Simulation summary

hydroxylated α-cristobalite SiO$_2$(101) with 4.9 single silanols per nm², reaction O-H* + Si2H6 → O-SiH3* + SiH4 (first ligand exchange), surface cell area 1.63 nm² by ωB97M-V//r2SCAN+rVV10 (remark: r2SCAN+rVV10 missed its lab check on barriers; a lower path may exist) => E$_a$ (relative to the adsorbed state) 1.86 eV, transition state energy with respect to the isolated reactants 1.48 eV, E$_b$,rev referenced to the adsorbed products 2.85 eV, overall activation energy, largest rise from any state to a later one, with desorption included 1.86 eV
H-covered Si(001)-2×1, strained by −3.0% in its plane, reaction GeH4(g) + H* → GeH3* + H2(g) (exchange with a surface group; the two bonds swap partners) at a surface Si atom, surface cell area 2.22 nm² by rev-vdW-DF2//r2SCAN+rVV10 (remark: not checked against measurements; a lower path may exist) => E$_a$ (relative to the adsorbed state) 2.48 eV, transition state energy with respect to the isolated reactants 2.31 eV, E$_b$,rev referenced to the adsorbed products 2.70 eV, overall activation energy, largest rise from any state to a later one, with desorption included 2.48 eV
β-Si$_3$N$_4$(0001) with an OH coverage of 6.0 nm⁻² and a NH coverage of 6.0 nm⁻², etch step (*N)2(*NH)SiF + HF(g) + H2O(g) → (*N)(*NH)SiF2 + *NH + H2O(g) (HF breaking the Si-N back bond (to *N), with H2O as the proton's relay), surface unit cell of 1.50 nm² by ωB97M-V//r2SCAN+rVV10 (remark: r2SCAN+rVV10 missed its lab check on barriers; the surface is metastable, as it has a lower form) => activation energy E$_a$, referenced to the adsorbed state 1.36 eV, TS energy relative to separated reactants 0.29 eV, reverse barrier height referenced to the adsorbed products 0.86 eV
hydroxylated α-Al2O3(0001), with 15.3 bridging OH per nm², reaction O-H* + Hf(MeCp)2Me(OMe) → O-Hf(MeCp)2(OMe)* + CH4 (first ligand exchange), 1.37 nm² cell by ωB97M-V//r2SCAN+rVV10 (remark: r2SCAN+rVV10 missed its lab check on barriers) => E$_a$ (relative to the adsorbed state) 1.92 eV, transition state energy with respect to the isolated reactants 0.85 eV, E$_b$,rev referenced to the adsorbed products 2.37 eV, overall activation energy, largest rise from any state to a later one, with desorption included 1.92 eV
otherwise H-terminated Ge(001)-(2×1), reaction SiHCl3(g) → SiHCl2* + Cl* (dissociative adsorption) at the two atoms of one dimer (bare Ge and bare Ge), surface cell area 2.56 nm² by RPBE//r2SCAN+rVV10 (remark: r2SCAN+rVV10 missed its lab check on barriers) => E$_a$ (relative to the adsorbed state) 0.52 eV, transition state energy with respect to the isolated reactants 0.66 eV, reverse activation barrier E$_a$(rev) 1.28 eV, energetic span of the reaction path (largest rise from any state to a later one) 0.66 eV
hydroxylated monoclinic HfO2(-111), with 2.3 terminal OH and 2.3 bridging OH per nm², reaction O-H* + O-MoO2Cl* → (O)2MoO2* + HCl (later ligand exchange; following O-H* + MoO2Cl2 → O-MoO2Cl* + HCl; the grafted Mo is bonded to two O of the surface), 1.31 nm² cell by RPBE//r2SCAN+rVV10 (remark: r2SCAN+rVV10 missed its lab check on barriers; a higher saddle may lie on the way; a lower path may exist; the saddle may be that of another motion) => forward reaction barrier, E$_a$,fwd 3.12 eV, E$_a$,rev (from an intermediate) 0.05 eV
bare rutile SnO2(110), reaction SiMe3(NMe2) → SiMe3* + NMe2* (dissociative adsorption), surface cell area 1.29 nm² by HSE06-D3(BJ)//r2SCAN+rVV10 (remark: r2SCAN+rVV10 missed its lab check on barriers; a spin crossing wasn't calculated; sensitive to the slab's thickness; the path was followed in a higher electronic state) => E$_a$ (relative to the adsorbed state) 0.83 eV, transition state energy with respect to the isolated reactants -0.99 eV, energetic span of the reaction path (largest rise from any state to a later one) 0.83 eV
hydroxylated monoclinic ZrO$_2$($\bar{1}$11) with 4.5 bridging OH/nm², reaction O-H* + Zr(NEtMe)4 → O-Zr(NEtMe)3* + HNEtMe (first ligand exchange), surface cell area 1.33 nm² by rev-vdW-DF2//r2SCAN+rVV10 (remark: r2SCAN+rVV10 missed its lab check on barriers; crowded by its periodic images) => E$_a$ (relative to the adsorbed state) 0.15 eV, transition state energy with respect to the isolated reactants -1.59 eV, E$_b$,rev referenced to the adsorbed products 0.92 eV
bare TiN(100), reaction MoO2Cl2 → MoO2Cl* + Cl* at a full inhibitor layer of hexafluoroacetylacetone (enol) (bound by Hhfac → C5HO2F6* + ½ H2; 2.8 per nm²), 1.78 nm² cell by r2SCAN+rVV10 (remark: not checked against measurements; an unconfirmed saddle; its electronic state is in doubt) => activation energy E$_a$ referenced to the adsorbed state 0.60 eV
otherwise hydrogen-covered 4H-SiC(000$\bar{1}$), reaction H2(g) + Cl* → H* + HCl(g) (exchange with a surface group; the two bonds swap partners) at a surface C atom, H on an adjacent C, 0.98 nm² surface cell by HSE06-D3(BJ)//r2SCAN+rVV10 with a ωB97M-V cluster correction (remark: not checked against measurements) => E$_a$ (relative to the adsorbed state) 3.14 eV, transition state energy with respect to the isolated reactants 3.07 eV, E$_b$,rev referenced to the adsorbed products 3.93 eV
clean Ge(001)-2×1, with its top layer of Si, reaction BH3(g) → BH2* + H* (dissociative adsorption) at the two atoms of one dimer (bare Si and bare Si), 2.56 nm² cell by HSE06-D3(BJ)//r2SCAN+rVV10 (remark: r2SCAN+rVV10 missed its lab check on barriers; a higher saddle may lie on the way; the saddle covers only a later part of the step) => activation energy relative to the initial point of the path 0.08 eV, transition state energy with respect to the isolated reactants -2.08 eV, reverse activation barrier E$_a$(rev) 0.01 eV
pristine Mo(110), reaction MoCl5 → MoCl5* (between the inhibitors) at a full inhibitor layer of pivalic acid (bound by tBuCOOH → C5H9O* + O* + ½ H2; 2.6 per nm²), 1.54 nm² surface unit cell by rev-vdW-DF2//r2SCAN+rVV10 (remark: not checked against measurements; the adsorbed precursor is ionized, so this holds only at about one per cell; the top may be a constrained point on the way into the layer) => activation energy E$_a$ referenced to the adsorbed state 0.46 eV
AlN(0001) surface with three quarters of its outermost Al atoms capped by NH$_2$ and the remainder by NH$_3$, etch step *Al + *NH2 + HI(g) → *Al-I + NH3(g) (HI turning NH2 into NH3), 1.00 nm² supercell by rev-vdW-DF2//r2SCAN+rVV10 (remark: not checked against measurements; a higher saddle may lie on the way; the polar slab has an unscreened field; the saddle covers only a later part of the step; the saddle may be that of another motion) => barrier height above the first point on the reaction path 0.39 eV, barrier height relative to the separated reactants -0.09 eV